DFT results

[PBE] Zn3CdMg2O6 in P3m1, +2% isotropic strain within the (0001) plane: reciprocal of the direction-averaged inverse hole effective mass = 0.768 m₀, total energy per atom referenced to zero strain = 5.214 meV atom⁻¹, average in-plane stress (tensile positive) = 3.222 GPa
[PBE] emplectite BiCuS2, +3% uniaxial deformation along [100]: reciprocal of the direction-averaged inverse hole effective mass = 2.932 m₀, total energy per atom referenced to zero strain = 3.640 meV atom⁻¹, uniaxial stress (tension positive) = 1.810 GPa
[WC] GaTe (gallium telluride), freestanding sheet, uniaxial strain of +6% in the sheet plane, transverse to the shortest primitive vector, no Poisson relaxation: reciprocal of the direction-averaged inverse hole effective mass = 1.241 m₀
[r2SCAN] LaLuAl2O6 in P-3m1, at 3 GPa: reciprocal of the direction-averaged inverse hole effective mass = 2.044 m₀
[AM05] GeSi2 in Cm, external pressure of 4 GPa: reciprocal of the direction-averaged inverse hole effective mass = 0.203 m₀
[PBE] Ni3Pd3Rb4S8 in C2, +2% isotropic strain within the (001) plane (remark: doubtful): reciprocal of the direction-averaged inverse hole effective mass = 3.492 m₀
[GLLB-SC] SiO2 (silica) in P6222, +0.5% uniaxial deformation along [1-100] (remark: doubtful): reciprocal of the direction-averaged inverse hole effective mass = 2.984 m₀
[r2SCAN] NbGaCaSrO6 in I-4 (remark: doubtful): reciprocal of the direction-averaged inverse hole effective mass = 1.919 m₀
[optB88-vdW] tetragonal lead titanate in P4mm, +2% isotropic strain within the (110) plane: reciprocal of the direction-averaged inverse hole effective mass = 0.544 m₀, total energy per atom referenced to zero strain = 5.416 meV atom⁻¹, average in-plane stress (tensile positive) = 3.516 GPa
[PBE] SnTiBa2O6 in Pmm2, external pressure of 3 GPa (remark: doubtful): reciprocal of the direction-averaged inverse hole effective mass = 1.108 m₀
[GFN1-xTB (tight binding)] TiO2 (titanium dioxide) in P6422, -3% isotropic strain within the (0001) plane: reciprocal of the direction-averaged inverse hole effective mass = 2.666 m₀, total energy per atom referenced to zero strain = 5.734 meV atom⁻¹, average in-plane stress (tensile positive) = -1.802 GPa [experiment: unstrained TiO2 (anatase, I41/amd): hole mass 0.8 m_e]
[LDA] PtLi2H4 in I4/mmm: reciprocal of the direction-averaged inverse hole effective mass = 1.007 m₀
[LDA] InGaBN3 in P3m1: reciprocal of the direction-averaged inverse hole effective mass = 0.451 m₀
[PBEsol] Co4ZnMgO8 in F-43m: reciprocal of the direction-averaged inverse hole effective mass = 3.070 m₀
[GLLB-SC] ZrHfSeS3O2, freestanding sheet, biaxially strained in plane by -1%: reciprocal of the direction-averaged inverse hole effective mass = 0.420 m₀
[PBEsol] AlGaO3, freestanding sheet: reciprocal of the direction-averaged inverse hole effective mass = 4.866 m₀